Simulation summary

Si-N bond breaking by H2O in the water-solvated Si(CH3)3-NHSiH3 cluster model of SiCN, in neat water with 3 additional explicit waters, direct route without adduct formation
functional: PBE0-D3(BJ)/SMD//B3LYP-D4
remark: this method missed its lab check; ωB97M-V's Si-N barriers are far below those from measured etch rates
Gibbs energy of activation at 25 °C taken as the largest increase from the reactants or any preceding minimum: 121.7 kJ mol⁻¹
per-bond log10 TST rate (rate in s⁻¹) in water alone at T = 25 °C: -8.5

cleavage of the Si–C bond in Si(OSiH3)3-CH3, a molecular model of low-k organosilicate glass, by aqueous HF, explicit solvation by 3 extra waters, 1 molar etchant, direct channel, not via an adduct
functional: ωB97M-V/C-PCM//B3LYP-D4
remark: this method missed its lab check
Gibbs energy of activation at 25 °C taken as the largest increase from the reactants or any preceding minimum: 182.0 kJ mol⁻¹
base-10 logarithm of the per-bond Eyring rate in s⁻¹ at 25 °C and an etchant concentration of 1 mol L⁻¹: -19.1